r²SCAN run on an extra Pt atom in fluorosilicate glass (SiOF) with 7% F, charge +2, mean over cells' lowest sites (remark: this method missed its lab check; the glass is a bond-switching model) finished: nearest-neighbor distance of Pt = 2.04 Å
r²SCAN run on single interstitial Pt atom in a-Si2N2O, charge state +2, ground-state site in each structural model, averaged over models (remark: this method missed its lab check; a learned potential made the glass; the guest binds to a flaw of the glass in some cells) finished: nearest-neighbor distance of Pt = 2.04 Å